We ran GGA-PBE on a (111) surface slab of PtNi3 (about 8 Å thick) and found that its work function is 5.2 eV.
We ran GGA-PBEsol on WSiC2(11-20) surface (R3m) (7.8 Å film) and found that its work function is 4.7 eV.
We ran r²SCAN on β-FeB(001) surface (Pnma) (7.9 Å film) (remark: doubtful) and found that its work function is 4.6 eV. When FeB (Pnma) is measured, the work function is 3.6 eV.
When a (001) surface slab of PdAu2 (about 12 Å thick, with Cu for the outermost Au) is calculated with r2SCAN+SOC, the work function is 4.4 eV.
We ran GGA-PBE on a (110) surface slab of CuGaAl (about 8 Å thick) and found that its work function is 4.6 eV.
When L10 CoNi(110) surface (5.1 Å film) is calculated with r²SCAN, the work function is 4.6 eV.
When the (100) surface of Pd2PtCo3O6 (C2/m) (9.8 Å film) is calculated with r²SCAN, the work function is 4.9 eV.
When hexagonal NiS(11-20) surface (8.5 Å film) is calculated with DFT-LDA, the work function is 5.1 eV.
When W(110) surface (Im-3m) (6.7 Å film) is calculated with AM05, the work function is 4.8 eV. In experiments on it, the work function is 5.18 eV (single crystal, (110) face, extrapolated to 0 K from 1845-2136 K, thermionic).
When an atomically thin sheet of WMoS2Te2 (Cm) (3 layers) is calculated with LAK (remark: doubtful), the work function is 3.0 eV.
When the (0001) surface of 4H-Ag (P63/mmc) (16.3 Å film) is calculated with PW91, the work function is 4.4 eV. When Ag (Fm-3m) is measured, the work function is 4.7 eV (clean surface).
When the (101) surface of WMoSi4 (P4/mmm) (5.9 Å film) is calculated with GGA-PBEsol, the work function is 5.0 eV.
When an atomically thin sheet of Ce2TeI2 (R-3m) (1 layer) is calculated with DFT-LDA (remark: doubtful), the work function is 4.3 eV.
We ran r²SCAN on a (0001) surface slab of Au2Ag (about 14 Å thick ({111} on the underlying cubic axes), with Pd for the outermost Au) and found that its work function is 5.2 eV.
When WTiC2(11-20) surface (P-6m2) (5.4 Å film) is calculated with r²SCAN, the work function is 4.3 eV.
When the (100) surface of Li2Mg (Cmcm) (7.3 Å film) is calculated with GGA-PBE, the work function is 3.3 eV.
We ran GGA-PBE on a (100) film of ZrTiSi2 (about 7 Å thick (on the ordered crystal's own axes)) and found that its work function is 3.8 eV.
We ran r²SCAN on an atomically thin sheet of ZrSnSe4 (P2/m) (1 layer) and found that its work function is 6.1 eV.
We ran GGA-PBE on rutile-type CrO2(001) surface (7.2 Å film) and found that its work function is 6.0 eV.
We ran GGA-PBE on WTiO4(100) surface (I-4m2) (3.9 Å film) and found that its work function is 4.0 eV.
We ran DFT-LDA on B31 NiSi(001) surface (5.5 Å film) and found that its work function is 4.5 eV. Measurements on NiSi (Pnma) find a work function of 4.82 eV.
We ran PBEsol+SOC on LaPd2Ge2(100) surface (I4/mmm) (4.4 Å film) and found that its work function is 4.1 eV.
We ran GGA-PBE on Mg2Cd(001) surface (Cmcm) (7.6 Å film) and found that its work function is 3.9 eV.
When a (001) surface slab of NbH (about 8 Å thick) is calculated with revPBE, the work function is 3.5 eV.